Computed values

crystal  functional  remark  result
Rh(001) on ZrN(001) (rock salt structure)  r2SCAN+rVV10  -  interfacial cleavage energy 3.96 J/m2; adhesion work (no more than twice the surface energy of the metal) 3.96 J/m2; contact angle 73 °; interfacial separation 2.20 Å
LaMg2(100) on SrNb4O6(001)  r2SCAN+rVV10  -  work of separation (WoS) 2.07 J/m2; shortest interatomic distance across the interface 2.51 Å; ΔΦ (LaMg2 relative to SrNb4O6) -0.18 eV
LaInO3(110) on CaNb2O4(010)  r2SCAN+rVV10  -  work of separation (WoS) 1.65 J/m2; shortest interatomic distance across the interface 2.21 Å; interface dipole potential step ΔV 0.82 eV
Bi(0001) on HfO2(001) (tetragonal zirconia structure)  r2SCAN+rVV10  this method failed a lab check: a work of adhesion's change between two substrates  interfacial cleavage energy 0.38 J/m2; adhesion work (no more than twice the surface energy of the metal) 0.38 J/m2